Simulation summary

ωB97X-D3(BJ) gives gaseous RuO(OH)2⁺ (doublet, cation of: dihydroxooxoruthenium) a minimum Ru–O distance between central atom and ligand of 1.596 Å, a longest Ru–O distance from the central atom to a ligand of 1.781 Å, a smallest ∠(O–Ru–O) of 109 deg and a widest O–Ru–O angle of 121 deg.